First-principles data

compound, system, functional, remark, potential energy (relative to the slab at rest and the projectile far away) [eV]
β-Si₃N₄ (0001) face with 6.0 F/nm² plus 6.0 NH/nm², "one impact of a neutral 50 eV Ar atom, polar angle 0°, aim 0.1 Å from highest Si, trajectory clearing F at 1.1 Å above the top by 0.93 Å and Si at 0.1 Å below the top by 0.10 Å, T_slab = 0 K, at F_max on the projectile", RPBE on r2SCAN geometries, "not checked against measurements; one trajectory, not a mean", 19.63